vacant O site with SH introduced, near the interface of amorphous SiO₂ on amorphous InGaZnO₄, 1.3 Å into the a-InGaZnO₄ from interface 1; DFT (r2SCAN) (remark: one site in one model; the passivant doesn't stay bonded at the defect; includes a wider rearrangement of the stack; not checked against measurements); dissociation energy into the defect plus a free SH radical (positive if bound), charge +1 conserved 3.82 eV
a shorted capacitor of tetragonal (P4mm) PbTiO3 (001) on SrO-ended SrRuO3(001) and under Pd(001), 17 cation planes thick, ending in TiO2, cubic perovskite SrRuO3 and fcc Pd strained to fit the film, abrupt single-domain model; r²SCAN+rVV10 (remark: not checked against measurements; sensitive to spin; a band edge is near the Fermi level in r2SCAN+rVV10, so carriers may spill into the film; carriers spilled into the film in r2SCAN+rVV10, so barriers and fields reflect a pinned band edge, not the interface; such voltages were far off in lab checks, mostly with the wrong sign); Vbi at D = 0 (top electron barrier minus bottom) -0.36 V
Si(111), with one OH on each top Si atom, ordered monolayer of the aminosilane C22H49NSi (O-H* + R-SiMe2(NMe2) → O-SiMe2R* + HNMe2, R = octadecyl); rev-vdW-DF2 (remark: not checked against measurements; a small difference, which magnifies errors); ΔE_rxn per additional molecule for a coverage change from 2.23 to 2.61 nm⁻² (exothermic if negative) -2.3 eV; ΔE_rxn per additional molecule for a coverage change from 2.61 to 3.13 nm⁻² (exothermic if negative) 0.1 eV
wet-etch step in which aqueous F⁻ breaks the Si-Ge bond of the SiGe cluster model Si(GeH₃)(OH)₂-GeH₃, etchant at 1 mol/L, no additional explicit waters, associative path; DLPNO-CCSD(T)/CBS//B3LYP-D4 plus ωB97M-V/SMD solvation (remark: this method missed its lab check; in ωB97M-V/SMD it lies below a neighboring minimum, so is no barrier from that side; with so few waters the separated reactants lie too high, so the etchant seems too reactive); Gibbs free energy change ΔG on going from the separated reactants to the second TS (Si–Ge scission) at 25 °C -61.8 kJ/mol
a-InGaZnO₄ (6.9 OH/nm²), band of the Ga-O stretch of O bonded to Al, Ga and In (mixed with the Al-O stretch of O bonded to Al, Ga and In; skeletal bend at In bonded to five O; one mode per cell) at the reacting site after the step O-H* + AlMe3 → O-AlMe2* + CH4, 1.2 nm² supercell; r²SCAN+rVV10 (remark: such values missed their lab check in r2SCAN+rVV10; one small patch, and a learned potential made the glass; the product may have lower forms); harmonic wavenumber 780 cm⁻¹; harmonic frequency with H replaced by D 786 cm⁻¹
monoclinic ZrO₂, Cd on the Zr site, charge -1, spin 1/2, about C1 symmetry, nucleus: O with 3 Zr at 2.08 to 2.17 Å and 1 O at 2.39 Å, 2.39 Å from the atom with the most spin; hybrid DFT (HSE06) (remark: this charge is never the stable one); p-projected spin magnetization within the atom's PAW sphere 0.162 electrons
one Cr atom on free-standing monolayer 1T-ZrS2 with one S vacancy in the upper face; HSE06+rVV10 on r²SCAN+rVV10 geometries (remark: not checked against measurements); Ea for penetration of the sheet from above, from the landing site 2.02 eV; crossing barrier from the lower face to the upper face, with the landed adatom as initial state 1.80 eV; trans-sheet penetration energy barrier measured from the deepest adsorption or binding site 1.99 eV
Ni (#225), interstitial C, ground-state configuration along the migration path; DFT (PBEsol); m_loc (solute) 0.0 μ_B; change in total magnetic moment due to the defect -3.1 μ_B